When a suspended (010)-oriented film, 0.62 nm in thickness, of orthorhombic TiSi2 (titanium silicide) [Fddd, orthorhombic] (a the shortest and c the longest lattice parameter, 9-atomic-layer film, Si-terminated top and bottom by a cut 0.72 Å above the next Ti layer, H coverage of 4.9 atoms/nm² as an ordered layer on the top face, temperature 300 K, transport direction [100], partitioned by atomic-sphere projection) is calculated with r²SCAN, the proportion of the total ballistic conductance G_bal in the hydrogen adlayer is 0.5 %, the layer-resolved ballistic conductance fraction (layer 1 from the top, Si plane) is 1.9 %, the layer-resolved ballistic conductance fraction (layer 2 from the top, Ti plane) is 28.3 %, the layer-resolved ballistic conductance fraction (layer 3 from the top, Si plane) is 2.6 %, the layer-resolved ballistic conductance fraction (layer 4 from the top, Si plane) is 2.0 % and the layer-resolved ballistic conductance fraction (layer 5 from the top, Ti plane) is 20.8 %.
When a free-standing 1.78 nm thick (10-10) film of Ta2N [P-3m1] (20 atomic layers, both faces Ta-terminated and cut 0.89 Å above the next Ta layer, 300 K, current along [1-210], by projection on atomic spheres) is calculated with r²SCAN (remark: magnetic here, unlike the bulk, perhaps spuriously; functionals differ widely on its moments), the layer-resolved ballistic conductance fraction (layer 7 from the top, Ta plane) is 5.7 %, the layer-resolved ballistic conductance fraction (layer 8 from the top, Ta plane) is 6.5 %, the layer-resolved ballistic conductance fraction (layer 9 from the top, N plane) is 1.0 % and the layer-resolved ballistic conductance fraction (layer 10 from the top, Ta plane) is 6.5 %.
When a suspended (110)-oriented film, 1.14 nm in thickness, of cubic Cu [Fm-3m, cubic] (9 atomic planes, ordered array of 5.5 N adatoms per nm² on the upper surface, at 300 K, current flow in the [1-10] direction, resolved by projecting onto atom-centered spheres) is calculated with r²SCAN (remark: the adsorbed layer is unstable against desorbing as molecules), the proportion of the total ballistic conductance G_bal in the nitrogen adlayer is 6.1 %, the fraction of the ballistic conductance carried by layer 1 from the top is 10.6 %, the fraction of the ballistic conductance carried by layer 2 from the top is 11.4 %, the fraction of the ballistic conductance carried by layer 3 from the top is 9.2 %, the fraction of the ballistic conductance carried by layer 4 from the top is 11.5 % and the fraction of the ballistic conductance carried by layer 5 from the top is 10.6 %.
When a suspended (110)-oriented film, 1.25 nm in thickness, of cubic OsSi (osmium silicide) [Pm-3m, cubic] (decomposed using atomic-sphere projections, conduction along [001] at 300 K, film of 6 atomic planes) is calculated with r²SCAN, the relative contribution of atomic layer 1 from the top (osmium and silicon) to the ballistic conductance is 26.6 %, the relative contribution of atomic layer 2 from the top (osmium and silicon) to the ballistic conductance is 12.1 % and the relative contribution of atomic layer 3 from the top (osmium and silicon) to the ballistic conductance is 11.3 %.
We ran r²SCAN on a suspended (001)-oriented film, 2.8 nm in thickness, of tetragonal intermetallic Al3Zr [I4/mmm, tetragonal] (D0₂₃, 19 layers, double-sided Al termination with the cleavage plane 2.14 Å above the next Al/Zr layer, 300 K, conduction along [010], sphere-projected per atom) and found that its layer-resolved ballistic conductance fraction (layer 7 from the top, Al plane) is 2.3 %, its layer-resolved ballistic conductance fraction (layer 8 from the top, Al plane) is 1.2 %, its layer-resolved ballistic conductance fraction (layer 9 from the top, Zr plane) is 10.1 % and its layer-resolved ballistic conductance fraction (layer 10 from the top, Al plane) is 2.2 %.
When a suspended (101)-oriented film, 1.12 nm in thickness, of tetragonal intermetallic CuAl2 [I4/mcm, tetragonal] (18-atomic-layer slab, Al-terminated on both sides, unrelaxed spacing of 0.34 Å to the subsurface Cu layer, ordered O adlayer (4.3 atoms/nm²) on the top surface, T = 300 K, transport along [1-1-1], projected onto atomic spheres) is calculated with r²SCAN, the proportion of the total ballistic conductance G_bal in the oxygen adlayer is 3.2 %, the layer-resolved ballistic conductance fraction (layer 1 from the top, Al plane) is 2.4 %, the layer-resolved ballistic conductance fraction (layer 2 from the top, Cu plane) is 8.2 %, the layer-resolved ballistic conductance fraction (layer 3 from the top, Al plane) is 3.0 %, the layer-resolved ballistic conductance fraction (layer 4 from the top, Al plane) is 3.4 % and the layer-resolved ballistic conductance fraction (layer 5 from the top, Cu plane) is 8.9 %.
When a suspended (111)-oriented film, 1.24 nm in thickness, of cubic NiSi2 (nickel silicide) [Fm-3m, cubic] (12-atomic-layer slab, Si-terminated on both sides, unrelaxed spacing of 0.78 Å to the subsurface Ni layer, ordered N adlayer (8 atoms/nm²) on the top surface, T = 300 K, transport along [10-1], projected onto atomic spheres) is calculated with r²SCAN (remark: the adsorbed layer is unstable against desorbing as molecules), the proportion of the total ballistic conductance G_bal in the nitrogen adlayer is 11.7 %, the layer-resolved ballistic conductance fraction (layer 1 from the top, Si plane) is 4.5 %, the layer-resolved ballistic conductance fraction (layer 2 from the top, Ni plane) is 16.1 %, the layer-resolved ballistic conductance fraction (layer 3 from the top, Si plane) is 3.9 %, the layer-resolved ballistic conductance fraction (layer 4 from the top, Si plane) is 3.2 % and the layer-resolved ballistic conductance fraction (layer 5 from the top, Ni plane) is 10.4 %.
When a suspended (112)-oriented film, 1.13 nm in thickness, of tetragonal NbAs (niobium arsenide) [I4_1md, tetragonal] (10 atomic layers thick, different top and bottom surfaces, ordered adsorption of N (3.2 atoms/nm²) on the Nb-terminated top only, conduction along [1-10] at 300 K, resolved by projecting onto atom-centered spheres) is calculated with r²SCAN (remark: magnetic here, unlike the bulk, perhaps spuriously; functionals differ widely on its moments; very sensitive to the Fermi level), the layer-resolved ballistic conductance fraction (layer 6 from the top, As plane) is 1.9 %, the layer-resolved ballistic conductance fraction (layer 7 from the top, Nb plane) is 12.0 %, the layer-resolved ballistic conductance fraction (layer 8 from the top, As plane) is 1.7 %, the layer-resolved ballistic conductance fraction (layer 9 from the top, Nb plane) is 26.8 % and the layer-resolved ballistic conductance fraction (layer 10 from the top, As plane) is 3.0 %.
We ran r²SCAN on a free-standing 1.18 nm diameter [110] nanowire of Os2Al3 [I4/mmm] (35 atoms per repeat, as Al21Os14, 300 K, current along the wire, by projection on atomic spheres) (remark: partly reconstructed from the ideal cut; magnetic here, unlike the bulk, perhaps spuriously; its moments gain little, and may vanish with more k-points) and found that its G_undercoordinated/G_total (ballistic) is 90.0 %.
We ran r²SCAN on a suspended (111)-oriented film, 3.07 nm in thickness, of cubic intermetallic Al3Sc [Pm-3m, cubic] (13 atomic planes, ordered array of 3.5 F adatoms per nm² on the upper surface, at 300 K, current flow in the [10-1] direction, resolved by projecting onto atom-centered spheres) and found that its proportion of the total ballistic conductance G_bal in the fluorine adlayer is 0.5 %, its relative contribution of atomic layer 1 from the top (aluminum and scandium) to the ballistic conductance is 8.6 %, its relative contribution of atomic layer 2 from the top (aluminum and scandium) to the ballistic conductance is 8.5 %, its relative contribution of atomic layer 3 from the top (aluminum and scandium) to the ballistic conductance is 7.1 %, its relative contribution of atomic layer 4 from the top (aluminum and scandium) to the ballistic conductance is 7.3 % and its relative contribution of atomic layer 5 from the top (aluminum and scandium) to the ballistic conductance is 8.1 %.
When a free-standing 1.93 nm thick (111) film of TaC [Fm-3m] (15 atomic layers, both faces Ta-terminated, 300 K, current along [10-1], by projection on atomic spheres) is calculated with r²SCAN, the layer-resolved ballistic conductance fraction (layer 1 from the top, Ta plane) is 13.3 %, the layer-resolved ballistic conductance fraction (layer 2 from the top, C plane) is 1.0 %, the layer-resolved ballistic conductance fraction (layer 3 from the top, Ta plane) is 6.0 %, the layer-resolved ballistic conductance fraction (layer 4 from the top, C plane) is 2.0 %, the layer-resolved ballistic conductance fraction (layer 5 from the top, Ta plane) is 11.5 % and the layer-resolved ballistic conductance fraction (layer 6 from the top, C plane) is 2.5 %.
We ran r²SCAN on a free-standing 1.05 nm thick (001) film of Ni2Si [Pnma] (18 atomic layers, both faces Ni-terminated and cut 0.64 Å above the next Si layer, 300 K, current along [010], by projection on atomic spheres) and found that its layer-resolved ballistic conductance fraction (layer 1 from the top, Ni plane) is 8.2 %, its layer-resolved ballistic conductance fraction (layer 2 from the top, Si plane) is 1.3 %, its layer-resolved ballistic conductance fraction (layer 3 from the top, Ni plane) is 7.7 %, its layer-resolved ballistic conductance fraction (layer 4 from the top, Ni plane) is 7.2 %, its layer-resolved ballistic conductance fraction (layer 5 from the top, Si plane) is 1.1 % and its layer-resolved ballistic conductance fraction (layer 6 from the top, Ni plane) is 6.2 %.
When a suspended (001)-oriented film, 1.79 nm in thickness, of orthorhombic PtSi (platinum silicide) [Pnma, orthorhombic] (24 atomic layers thick, Si surface and Pt subsurface layers 0.66 Å apart on each side before relaxation, [010] transport at 300 K, resolved by projection onto atom-centered spheres) is calculated with r²SCAN, the layer-resolved ballistic conductance fraction (layer 7 from the top, Pt plane) is 5.8 %, the layer-resolved ballistic conductance fraction (layer 8 from the top, Si plane) is 1.8 %, the layer-resolved ballistic conductance fraction (layer 9 from the top, Si plane) is 1.6 %, the layer-resolved ballistic conductance fraction (layer 10 from the top, Pt plane) is 5.6 %, the layer-resolved ballistic conductance fraction (layer 11 from the top, Pt plane) is 5.7 % and the layer-resolved ballistic conductance fraction (layer 12 from the top, Si plane) is 1.6 %.
When a suspended (0001)-oriented film, 3.02 nm in thickness, of hexagonal MoP (molybdenum phosphide) [P-6m2, hexagonal] (19-atomic-layer slab, Mo termination on both surfaces, ordered H overlayer adsorbed on the upper one at a coverage of 5.5 atoms/nm², 300 K, current ∥ [11-20], atomic-sphere projection) is calculated with r²SCAN, the proportion of the total ballistic conductance G_bal in the hydrogen adlayer is 0.1 %, the layer-resolved ballistic conductance fraction (layer 1 from the top, Mo plane) is 13.1 %, the layer-resolved ballistic conductance fraction (layer 2 from the top, P plane) is 0.6 %, the layer-resolved ballistic conductance fraction (layer 3 from the top, Mo plane) is 9.9 %, the layer-resolved ballistic conductance fraction (layer 4 from the top, P plane) is 0.6 % and the layer-resolved ballistic conductance fraction (layer 5 from the top, Mo plane) is 8.3 %.
We ran r²SCAN on a free-standing 0.84 nm thick (100) film of Cu3Al [Pmmn] (with the a axis shorter than b, 4 atomic layers, 300 K, current along [001], by projection on atomic spheres) and found that its relative contribution of atomic layer 1 from the top (aluminum and copper) to the ballistic conductance is 26.2 % and its relative contribution of atomic layer 2 from the top (aluminum and copper) to the ballistic conductance is 23.8 %.
We ran r²SCAN on a free-standing 0.74 nm diameter [10-10] nanowire of Ni2Al3 [P-3m1] (22 atoms per repeat, as Al14Ni8, 300 K, current along the wire, by projection on atomic spheres) (remark: partly reconstructed from the ideal cut; a lower structure may have been missed; gapped, so only thermal carriers conduct and the value is very unsure) and found that its G_undercoordinated/G_total (ballistic) is 80.0 %.
When a suspended (0001)-oriented film, 0.79 nm in thickness, of hexagonal Co [P6_3/mmc, hexagonal] (4 atomic planes, ordered array of 9.6 Cl adatoms per nm² on the upper surface, at 300 K, current flow in the [11-20] direction, resolved by projecting onto atom-centered spheres) is calculated with GGA-PBEsol (remark: a lower magnetic state may have been missed; the adsorbed atoms are so close that they probably repel and overlap), the proportion of the total ballistic conductance G_bal in the chlorine adlayer is 5.5 %, the fraction of the ballistic conductance carried by layer 1 from the top is 25.0 %, the fraction of the ballistic conductance carried by layer 2 from the top is 22.6 %, the fraction of the ballistic conductance carried by layer 3 from the top is 20.9 % and the fraction of the ballistic conductance carried by layer 4 from the top is 25.9 %.
When a suspended (100)-oriented film, 3.15 nm in thickness, of cubic intermetallic PtAl2 [Fm-3m, cubic] (conduction along [011] at 300 K, decomposed by atomic-sphere projection, 21 layers of atoms, each face ending in aluminum) is calculated with r²SCAN, the layer-resolved ballistic conductance fraction (layer 1 from the top, Al plane) is 2.8 %, the layer-resolved ballistic conductance fraction (layer 2 from the top, Pt plane) is 6.0 %, the layer-resolved ballistic conductance fraction (layer 3 from the top, Al plane) is 2.5 %, the layer-resolved ballistic conductance fraction (layer 4 from the top, Pt plane) is 6.8 %, the layer-resolved ballistic conductance fraction (layer 5 from the top, Al plane) is 2.8 % and the layer-resolved ballistic conductance fraction (layer 6 from the top, Pt plane) is 7.3 %.
We ran r²SCAN on a suspended (110)-oriented film, 1.78 nm in thickness, of cubic Mo [Im-3m, cubic] (decomposed using atomic-sphere projections, conduction along [1-1-1] at 300 K, film of 8 atomic planes) and found that its fraction of the ballistic conductance carried by layer 7 from the top is 10.1 % and its fraction of the ballistic conductance carried by layer 8 from the top is 18.9 %.